MgAgZn2Se4 (Ama2) by PET-OMat-S (machine-learned potential) -> formation energy -0.6 eV per atom
Ba2TaGeO6 (P4/mmm) by LAK (remark: doubtful: it includes the strain energy of another functional's geometry) -> formation energy -2.8 eV per atom
monoclinic PbZnSSe (P2/m) by hybrid DFT (HSE06) (remark: doubtful: it includes the strain energy of another functional's geometry) -> formation energy -0.4 eV per atom
trigonal Ti₂SeS (P3̄m1) by DFT (r2SCAN) -> formation energy -1.4 eV per atom
monoclinic GeSeTe (P2₁/m) by DFT (LDA) -> formation energy -0.1 eV per atom
trigonal InBNSb (P3m1) by SevenNet-0 (machine-learned potential) (remark: doubtful: it relaxed to a cell whose proportions differ from the given one's by over 8%) -> formation energy 0.3 eV per atom
Na2TlPS4 (I-42m) by SevenNet-l3i5 (machine-learned potential) -> formation energy -0.7 eV per atom
monoclinic Pb₂GeO₄ (P2₁/c) by SevenNet-0 (machine-learned potential) -> formation energy -1.4 eV per atom
trigonal FeCoRuGe (P3m1), P3m1 order with 33% unlike pairs by DFT (PBEsol) -> formation energy -0.1 eV per atom
MgZr4InC2 (P-6m2) by DFT (r2SCAN) -> formation energy -0.7 eV per atom
Ga7P6Sb (R3m) by DFT (PBEsol) -> formation energy -0.3 eV per atom
hexagonal MoSeTe (P6₃mc) by DFT (LDA) (remark: doubtful: it includes the strain energy of another functional's geometry) -> formation energy -0.5 eV per atom
monoclinic Co₂NiAg (P2₁/m) by BEEF-vdW (remark: doubtful: it includes the strain energy of another functional's geometry) -> formation energy 0.3 eV per atom
trigonal Ga₈Se₅S₃ (P3m1) by DFT (LDA) (remark: doubtful: it includes the strain energy of another functional's geometry) -> formation energy -0.6 eV per atom
rhombohedral Lu₂GeSe (R3̄m) by hybrid DFT (HSE06) -> formation energy -1.5 eV per atom
trigonal Pb₂Sb₂S₃Po₂ (P3̄m1) by r2SCAN+rVV10 -> formation energy -0.4 eV per atom
tetragonal V₄CrRu (P4/mmm) by DFT (PBEsol) -> formation energy -0.2 eV per atom
hexagonal PdCu₅ (P6̄2m) by MS2 (remark: doubtful: it includes the strain energy of another functional's geometry) -> formation energy 0.0 eV per atom
tetragonal CaTa₇O₉ (P4/mmm) by DFT (PBEsol) -> formation energy -2.3 eV per atom
triclinic K₄In₄As₃P (P1) by DFT (PBEsol) -> formation energy -0.4 eV per atom
tetragonal CoIr₃ (I4/mmm) by PET-OMat-S (machine-learned potential) -> formation energy 0.0 eV per atom
Zr3S2Se2Te2 (P3m1) by r2SCAN+D3(BJ) -> formation energy -1.5 eV per atom
rhombohedral Cd₃Zn₅Te₈ (R3m) by PBEsol+D3 (remark: doubtful: it includes the strain energy of another functional's geometry) -> formation energy -0.2 eV per atom
VAu (P21/m) by hybrid DFT (HSE06) (remark: doubtful: it includes the strain energy of another functional's geometry) -> formation energy 0.0 eV per atom